Simulation summary

formula, system, functional, remark, ΔE_des of the etch product [eV]
fluorinated w-ZnO(10-10) (11.9 F/nm²), "reaction Zn(OiPr)2* → Zn vacancy + Zn(OiPr)2(g) at a top Zn atom (originally bonded to 4 F and 1 O), 1.34 nm² cell", ωB97M-V//r2SCAN+rVV10, "not checked against measurements; the surface is metastable, as it has a lower form", 3.71
clean α-Al2O3(0001), "reaction AlCl3(NH3)2* + 3 H* (on O) → Al vacancy holding 3 H + AlCl3(NH3)2(g) at a top Al atom (originally bonded to 3 O), 1.37 nm² cell", r2SCAN+rVV10, not checked against measurements; a state may be metastable, 3.26
MgCl2 (10-14), "reaction Mg(NH2)2* → Mg vacancy + Mg(NH2)2(g) at a top Mg atom (originally bonded to 5 Cl), 1.56 nm² cell", HSE06-D3(BJ)//r2SCAN+rVV10, not checked against measurements, 4.45
α-AlF3(01-12) with one added AlF3 unit, "reaction Al(hfac)2* + F* → AlF(hfac)2(g) at the added Al atom (originally bonded to 5 F), 1.92 nm² cell", RPBE//r2SCAN+rVV10, not checked against measurements; crowded by its periodic images, 0.17
fluorinated (111)-oriented slab of bixbyite In2O3 with 3.4 × 10¹⁴ fluorine atoms per cm², "reaction InBr2* + F* → In vacancy + InFBr2(g) at a top In atom (originally bonded to 3 O and 3 F), 1.78 nm² cell", ωB97M-V//r2SCAN+rVV10, not checked against measurements; a state may be metastable, 6.02
F-terminated m-HfO2(-111) (18.3 F nm⁻²), "reaction Hf(OCH3)4* → Hf vacancy + Hf(OCH3)4(g) at a top Hf atom (originally bonded to already come out onto the surface, 6.3 Å from its site, and has 6 F), in a rebuilt form of the surface, 1.31 nm² cell", r2SCAN+rVV10, "not checked against measurements; includes a rearrangement of the surface; the surface has many rebuilt forms, and lower ones may exist; the surface is metastable, as it has a lower form", 4.12
amorphous ZrF4 model, "reaction Zr* + 4 F* → Zr vacancy + ZrF4(g) at a top Zr atom (originally bonded to 6 F), 1.39 nm² cell", HSE06-D3(BJ)//r2SCAN+rVV10, not checked against measurements; one site of one small amorphous model, 2.73
bare (010) surface of β-Ga2O3, "reaction Ga(CF3COO)3* + 3 H* (on O) → Ga vacancy holding 3 H + Ga(CF3COO)3(g) at a top Ga atom (originally bonded to 3 O), 1.37 nm² cell", r2SCAN+rVV10, "not checked against measurements; a state may be metastable; crowded by its periodic images; the surface is metastable, as it has a lower form", 5.42
HfF4(100), "reaction Hf(acac)2* + 2 F* → Hf vacancy + HfF2(acac)2(g) at a top Hf atom (originally bonded to 6 F), 1.52 nm² cell", ωB97M-V//r2SCAN+rVV10, not checked against measurements; a state may be metastable, 4.58
ScF3(100) slab at its fivefold-coordinated site, "reaction Sc(CH3)2* + F* → Sc vacancy + ScF(CH3)2(g) at a top Sc atom (originally bonded to 5 F), 1.62 nm² cell", HSE06-D3(BJ)//r2SCAN+rVV10, not checked against measurements; the vacancy's form may be peculiar to r2SCAN+rVV10, 4.89
NiCl2 (10-14), "reaction Ni(SCH3)* + Cl* → Ni vacancy + NiCl(SCH3)(g) at a top Ni atom (originally bonded to 5 Cl), 1.44 nm² cell", ωB97M-V//r2SCAN+rVV10, not checked against measurements, 3.79
chlorinated m-HfO2(-111) with 9.2 Cl/nm², "reaction Hf(hfac)2* + 2 Cl* → Hf vacancy + HfCl2(hfac)2(g) at a top Hf atom (originally bonded to 4 O and 3 Cl), 1.31 nm² cell", r2SCAN+rVV10, not checked against measurements; includes the strain of a crowded layer; may include a rearrangement of the surface, 1.90